{"compound": "RuCo2Al3", "space_group": "P4/mmm", "method": "HSE06", "density of states within about 0.2 eV of the Fermi energy [states/eV per atom]": 0.236}
{"compound": "MgRuCoGe", "space_group": "F-43m", "system": "(110) surface, 10.4 Å film", "method": "PBEsol", "density of states within about 0.2 eV of the Fermi energy [states/eV per atom]": 1.006}